According to HSEsol, a 2D slab of tungsten ditelluride (isotropic in-plane strain of +2%) has a calculated min. direct gap of 1.393 eV. At the HSE06 level, ordered Hf0.5Ti0.5O2 [Pc] shows a calculated min. direct gap of 4.710 eV. According to HSEsol, CuO8Ta3 [Pmmn] (keeping the NaTa3O8 lattice) has a calculated min. direct gap of 1.974 eV. At the HSE06 level, Ca3Cd3Sb4 [P-42m] (at 6 GPa) shows a calculated min. direct gap of 1.410 eV. According to PBEsol+U, ordered Mg0.25Cd0.25Zn0.5O [P3m1] ((0001) plane strained biaxially by +1.5%) has a calculated min. direct gap of 0.538 eV. At the PBE0@PBE level, HfLi8O6 [R-3] shows a calculated min. direct gap of 8.150 eV. According to HSE06@PBE, gamma-silver sulfide iodide has a calculated min. direct gap of 1.713 eV. As measured, Ag3SI (α, Im-3m) has an optical gap of 1.47 eV (298 K, quenched, photoacoustic spectroscopy). At the HSE06 level, Na3ScF6 [P21/c] shows a calculated min. direct gap of 9.359 eV.